Calculated properties

chalcopyrite CuBSe$_2$ (#122), interstitial Cu ($\mathrm{Cu_{i}}$), in the growth regime where the defect forms most readily / r²SCAN with HSE06 band edges / defect formation energy at the valence band maximum (q = +1): 1.55 eV / defect formation energy at the valence band maximum (q = 0): 3.51 eV / defect formation energy at the valence band maximum (q = -1): 5.13 eV / defect formation energy at the valence band maximum (q = -2): 7.39 eV / defect formation energy at the valence band maximum (q = -3): 10.29 eV
type-II clathrate Ge (#227), lattice vacancy ($\mathrm{v_{Ge}}$), Wyckoff site 8a, x = 0.12, y = 0.12, z = 0.12 / r²SCAN with HSE06 band edges (remark: In silicon so small a cell misses the pairing of the vacancy's bonds, so +1 comes out stable, which it isn't, and in r2SCAN the levels were 0.4 eV off) / (2+/+) CTL above the VBM: 0.40 eV / (2+/+) CTL below the CBM: 1.02 eV / (+/0) CTL above the VBM: 0.50 eV / (+/0) CTL below the CBM: 0.92 eV / (0/-) CTL above the VBM: 1.30 eV / (0/-) CTL below the CBM: 0.11 eV
δ-AuSn (#194), isolated W solute atom / r2SCAN (remark: it replaces Au) / solution enthalpy at the solid solubility limit: 2.14 eV / misfit volume ΔV: -5.7 Å³ per solute atom
orthorhombic Sc$_2$Mo$_3$O$_{12}$, Mo–Sc exchange defect, charge: 0 / r2SCAN / defect formation energy E$_{form}$ of a closely spaced antisite pair: 4.67 eV